First-principles data

compound & symmetry & method & result \\
\hline
CsLaW$_2$O$_8$ & P4/nnc & r2SCAN, of the electrons alone, at long wavelengths & refractive index 1.819; birefringence 0.003 \\
LaN$_2$ & C2/c & linear response in PBEsol & electron-phonon coupling λ 0.43 \\
Mg$_6$PdCu$_2$ & I4/mmm & r2SCAN, from the optical spectrum & plasma energy of the free electrons 7.27 eV \\
LiAl4B3 & P-3m1 & r2SCAN & volume 12.2 Å³/atom \\
MgPd$_2$Al & Fm$\bar{3}$m & r2SCAN & formation energy -0.82 eV/atom \\
CuC4N3 & Ima2 & r2SCAN & calculated least direct gap 2.89 eV \\
Rh$_2$CdIn & P4/mmm & r2SCAN & formation energy -0.38 eV/atom \\
FeB-type YNi & - & r2SCAN, from the optical spectrum & plasma energy of the free electrons 3.54 eV \\
Zr4C2NH & R-3m & r2SCAN+rVV10 & magnetic moment 0.07 μB/atom \\
CaBeAsF & R$\bar{3}$m & r2SCAN & density 3.69 g/cm³; energy above competing phases 39 meV/atom; cohesive energy 4.45 eV/atom \\
Zr$_3$TiO$_8$ & P1 & r2SCAN & hydrostatic piezoelectric coefficient 2.2 pC/N; largest piezoelectric shear coefficient 17.8 pC/N; largest coupling of a shear thickness vibration 7.6 % \\
ZnBeB$_2$O$_5$ & P2$_1$/c & r2SCAN & density 3.28 g/cm³; energy above competing phases 38 meV/atom; cohesive energy 6.00 eV/atom \\
HgSi2O4 & Imma & r2SCAN, averaged at 300 K & mean hole mass 1.77 mₑ \\
PrOs$_2$B$_2$ & Fddd & r2SCAN & density 11.86 g/cm³; energy above competing phases -55 meV/atom; states at Fermi level 0.35 per eV per atom \\
LuThS$_2$ & R$\bar{3}$m & anisotropic Eliashberg theory in PBEsol & superconducting temperature by anisotropic Eliashberg theory 0.0 K \\
Lu$_2$O$_2$S & P$\bar{3}$m1 & r2SCAN & bulk modulus 137 GPa \\
BaBrO$_2$(ClO$_2$) & Cm & r2SCAN & magnetic moment 0.00 μB/atom \\
Zr2RhIrBi2 & I-42d & r2SCAN+rVV10 & density-of-states mass of the electrons 0.31 mₑ; electron mass in the lightest direction 0.36 mₑ; electron mass in the heaviest direction 0.37 mₑ; electrons' distance to the next band at their edge 0.24 eV; density-of-states mass of the holes 1.66 mₑ; hole mass in the lightest direction 0.55 mₑ \\
Rb$_2$SiO$_3$ & Cmcm & the static χ⁽²⁾, static, by perturbation theory & static d for like polarisations in the best direction 0.00 pm/V; powder's static d 0.00 pm/V \\
LiTmCuF$_6$ & P312 & r2SCAN & volume 11.9 Å³/atom \\
LaBi$_3$S$_6$ & P2$_1$/c & r2SCAN+rVV10 & static dielectric constant 46.4 \\
LiAuSb & F$\bar{4}$3m & anisotropic Eliashberg theory in PBEsol & superconducting temperature by anisotropic Eliashberg theory 0.3 K \\
LaGaAl & P-6m2 & anisotropic Eliashberg theory in PBEsol & superconducting temperature by anisotropic Eliashberg theory 1.1 K \\
HgF$_2$ & Fm$\bar{3}$m & the Bethe-Salpeter equation (on r2SCAN's bands) & binding energy of the lowest singlet exciton by the Bethe-Salpeter equation 0.392 eV; height of the lowest singlet exciton above the lowest triplet 58.0 meV \\